Computed values

CHF3 adsorbed on bare bixbyite In2O3(111), coverage 0.56 per nm², intact by r2SCAN+rVV10 → shortest bond from adsorbate F to surface In 2.65 Å, largest change in C-F bond length on adsorption 0.029 Å, largest change in C-H bond length on adsorption 0.002 Å